First-principles data

Compound  Symmetry  System  Theory  Theoretical band gap [eV]  measured
delafossite YCuO₂  R3̄m, No. 166  +3% (0001) biaxial strain, out-of-plane dimension fixed  B3LYP  4.5  unstrained YCuO2 (phase not stated): optical gap = 3.5 eV